DFT results

At the HSE06 level, rhodium monophosphide (RhP) [P6<sub>3</sub>/mmc] shows a near-Fermi-level density of states (DOS, window half-width ≈ 0.2 eV) of 0.434 states/eV per atom and a mean Fermi velocity ⟨v<sub>F</sub>⟩ of 7.366 10⁵ m/s.